Formula & System & Functional & Remark & Result \\
\hline
OSG (SiCOH) with one methyl group per three Si atoms (modeled as Si$_{30}$C$_{10}$O$_{55}$H$_{30}$) & one CO2 molecule & r²SCAN+rVV10 & not checked against measurements; the glass is a bond-switching model & binding energy at the deepest site in the host (free gas as zero, negative if bound, median across 5 cells) -0.42 eV; dissolution energy at the most favorable site including zero-point energy (referenced to the free gas, negative for binding, median across 5 cells) -0.41 eV \\
Si$_{46}$N$_{32}$C$_{26}$H$_{28}$ model of a-SiCN:H at 21 at% H & one CO molecule & r²SCAN+rVV10 & not checked against measurements; the glass is a bond-switching model; for the intact gas, which may also react with the glass; in some cells counted from a lower form of the glass & binding energy at the deepest site in the host (free gas as zero, negative if bound, median across 5 cells) -0.32 eV; dissolution energy at the most favorable site including zero-point energy (referenced to the free gas, negative for binding, median across 5 cells) -0.30 eV \\
P2O5-SiO2 glass with an atomic ratio Si:P of 8:1 (model composition Si$_{32}$P$_{4}$O$_{74}$) & one CO molecule & r²SCAN+rVV10 & not checked against measurements; the glass is a bond-switching model & binding energy at the deepest site in the host (free gas as zero, negative if bound, median across 5 cells) -0.30 eV; dissolution energy at the most favorable site including zero-point energy (referenced to the free gas, negative for binding, median across 5 cells) -0.27 eV \\
hydrogenated amorphous silicon nitride (SiN:H) with 20% H (modelled as Si44N62H26) & one NO molecule & r²SCAN on r²SCAN+rVV10 geometries & not checked against measurements; the glass is a bond-switching model; the search can miss sites where the gas takes an electron or reacts; in some cells a lower site may be missing & binding energy at the deepest site in the host (free gas as zero, negative if bound, median across 5 cells) 0.13 eV \\
hydrogenated amorphous silicon carbide (SiC:H) with 42% H (modelled as Si40C44H60) & one Ar atom & PBE0-D3(BJ) on r²SCAN+rVV10 geometries & not checked against measurements; the glass is a bond-switching model & binding energy at the deepest site in the host (free gas as zero, negative if bound, median across 5 cells) 0.05 eV \\
amorphous SiO2 of low density & one H2O molecule & r²SCAN on r²SCAN+rVV10 geometries & not checked against measurements; the glass is a bond-switching model & binding energy at the deepest site in the host (free gas as zero, negative if bound, median across 5 cells) -0.34 eV \\
Al$_{2}$SiO$_{5}$ (amorphous) & one H2O molecule & rev-vdW-DF2 on r²SCAN+rVV10 geometries & not checked against measurements; a learned potential made the glass; for the intact gas, which may also react with the glass & binding energy at the deepest site in the host (free gas as zero, negative if bound, median across 5 cells) -1.10 eV \\
trigonally bonded (sp²) a-BN & one HF molecule & rev-vdW-DF2 on r²SCAN+rVV10 geometries & not checked against measurements; the glass is a bond-switching model; for the intact gas, which may also react with the glass & binding energy at the deepest site in the host (free gas as zero, negative if bound, median across 5 cells) -0.60 eV \\
Si$_{3}$N$_{4}$ (amorphous) & one He atom & rev-vdW-DF2 on r²SCAN+rVV10 geometries & not checked against measurements; a learned potential made the glass & binding energy at the deepest site in the host (free gas as zero, negative if bound, median across 5 cells) 0.14 eV \\
porous organosilicate glass (SiCOH) with two methyl groups to three Si (modelled as Si27C18O45H54) & one HF molecule & rev-vdW-DF2 on r²SCAN+rVV10 geometries & not checked against measurements; the glass is a bond-switching model & binding energy at the deepest site in the host (free gas as zero, negative if bound, median across 5 cells) -0.48 eV \\
amorphous carbon-doped silicon oxide (SiCOH) with a methyl/Si molar ratio of unity (represented by Si$_{22}$C$_{22}$O$_{33}$H$_{66}$) & one CO molecule & r²SCAN on r²SCAN+rVV10 geometries & not checked against measurements; the glass is a bond-switching model & binding energy at the deepest site in the host (free gas as zero, negative if bound, median across 5 cells) -0.03 eV \\
amorphous silicon oxyfluoride (SiOF) whose F atomic fraction is 7% (represented by Si$_{36}$F$_{8}$O$_{68}$) & one Ar atom & rev-vdW-DF2 on r²SCAN+rVV10 geometries & not checked against measurements; the glass is a bond-switching model & binding energy at the deepest site in the host (free gas as zero, negative if bound, median across 5 cells) -0.23 eV \\
OSG (SiCOH) with a Si-CH$_{2}$-Si to Si-O-Si ratio of 1:3 (Si$_{32}$C$_{16}$O$_{48}$H$_{32}$ cell) & one HF molecule & rev-vdW-DF2 on r²SCAN+rVV10 geometries & not checked against measurements; the glass is a bond-switching model & binding energy at the deepest site in the host (free gas as zero, negative if bound, median across 5 cells) -0.54 eV \\
amorphous HfO2 & one H2 molecule & r²SCAN+rVV10 & not checked against measurements; a learned potential made the glass; for the intact gas, which may also react with the glass & binding energy at the deepest site in the host (free gas as zero, negative if bound, median across 5 cells) 0.21 eV; dissolution energy at the most favorable site including zero-point energy (referenced to the free gas, negative for binding, median across 5 cells) 0.37 eV \\
HfAl$_{2}$O$_{5}$ (amorphous) & one He atom & r²SCAN on r²SCAN+rVV10 geometries & not checked against measurements; a learned potential made the glass & binding energy at the deepest site in the host (free gas as zero, negative if bound, median across 5 cells) 0.33 eV \\
Si$_{36}$N$_{22}$C$_{28}$H$_{54}$ model of a-SiCN:H at 39 at% H & one Kr atom & r²SCAN on r²SCAN+rVV10 geometries & not checked against measurements; the glass is a bond-switching model & binding energy at the deepest site in the host (free gas as zero, negative if bound, median across 5 cells) -0.01 eV \\
Si$_{2}$N$_{2}$O (amorphous) & one triplet O2 molecule & r²SCAN on r²SCAN+rVV10 geometries & not checked against measurements; a learned potential made the glass; the search can miss sites where the gas takes an electron or reacts & binding energy at the deepest site in the host (free gas as zero, negative if bound, median across 5 cells) 0.29 eV \\
amorphous SiBCN with 8% H (modelled as Si28B24N54C8H10) & one Ar atom & PBE0-D3(BJ) on r²SCAN+rVV10 geometries & not checked against measurements; the glass is a bond-switching model; in some cells counted from a lower form of the glass & binding energy at the deepest site in the host (free gas as zero, negative if bound, median across 5 cells) -0.26 eV \\
HfSiO$_{4}$ (amorphous) & one N2 molecule & r²SCAN on r²SCAN+rVV10 geometries & not checked against measurements; a learned potential made the glass & binding energy at the deepest site in the host (free gas as zero, negative if bound, median across 5 cells) -0.04 eV \\
La$_{2}$O$_{3}$ (amorphous) & one H2O molecule & PBE0-D3(BJ) on r²SCAN+rVV10 geometries & not checked against measurements; a learned potential made the glass; for the intact gas, which may also react with the glass; in some cells a structure isn't fully relaxed, or the energy may include a settling of the glass & binding energy at the deepest site in the host (free gas as zero, negative if bound, median across 4 cells) -1.10 eV \\
hydrogenated amorphous silicon, with 10% H (modelled as H12Si108) & one triplet O2 molecule & PBE0-D3(BJ) on r²SCAN+rVV10 geometries & not checked against measurements; a learned potential made the glass; the search can miss sites where the gas takes an electron or reacts; for the intact gas, which may also react with the glass; in some cells the gas is partly an ion, which semilocal DFT favours, or some of the gas's spin passes to the glass, or another electronic state may be lower & binding energy at the deepest site in the host (free gas as zero, negative if bound, median across 5 cells) 0.00 eV \\
Al$_{2}$O$_{3}$ (amorphous) & one N2 molecule & r²SCAN+rVV10 & not checked against measurements; a learned potential made the glass; for the intact gas, which may also react with the glass & binding energy at the deepest site in the host (free gas as zero, negative if bound, median across 5 cells) 0.73 eV; dissolution energy at the most favorable site including zero-point energy (referenced to the free gas, negative for binding, median across 5 cells) 0.80 eV \\
TiO$_{2}$ (amorphous) & one H2 molecule & PBE0-D3(BJ) on r²SCAN+rVV10 geometries & not checked against measurements; a learned potential made the glass & binding energy at the deepest site in the host (free gas as zero, negative if bound, median across 5 cells) 0.05 eV \\